DFT results

vdW-DF2 predicts that Al substituting for Si in Mg2Si (space group Pnma) (1 in 16) has a density of states within about 0.4 eV of the Fermi level of 0.251 states/eV per atom.